Simulation summary

H abstraction from the dmbd ligand, Ru(dmbd)(CO)3* → Ru(CH3C(CH2)C(CH2)CH2)(CO)3* + H*, on CO-covered Ru(10-15) (5.9 nm⁻²), 1.69 nm² cell, dmbd: 2,3-dimethylbutadiene by RPBE//rev-vdW-DF2 (remark: the clean surface was searched harder than the layer) → change in transition-state energy from the clean surface, with both energies relative to the gas 1.40 eV
adsorbed (CH3)2NNH2 splitting into adsorbed N(CH3)2 and NH2 on Rh(111) predosed with 1.9 (Cp) per nm², 1.57 nm² surface supercell by optB88-vdW//rev-vdW-DF2 (remark: the same calculation in rev-vdW-DF2 missed its lab check on clean surfaces' barriers; the clean surface's cell may differ in width) → change in transition-state energy from the clean surface, with both energies relative to the gas 0.35 eV
reaction Ir(C2H4)2(acac)* → Ir(CH3C(O)CC(CH3)O)(C2H4)2* + H* on Ir(211) precovered with 6.6 CH3 per nm², 1.82 nm² cell, acac: acetylacetonate by optB88-vdW//rev-vdW-DF2 (remark: the same calculation in rev-vdW-DF2 missed its lab check on clean surfaces' barriers; the barrier may be far too high, as the path may not begin at the reactant's lowest pose; DFT didn't follow the whole path; it binds differently on the clean surface) → change in transition-state energy from the clean surface, with both energies relative to the gas 3.04 eV